an O vacancy with added H and F near the interface of amorphous SiO2 on amorphous InGaZnO4, 1.6 Å into the amorphous SiO2 from interface 1 by TASK (remark: one site in one model; shallow levels aren't counted; includes a wider rearrangement of the stack) → Fermi-level-independent charge state in the band gap of amorphous InGaZnO₄ 2 e